HISS run on Bi3S3O2 (space group No. 139), uniaxial strain ∥ [100]: -3% finished: theoretical bandgap energy = 0.71 eV
r2SCAN+rVV10 run on GaV5 (space group No. 65), cell parameters taken from V5Si finished: theoretical bandgap energy = 0.00 eV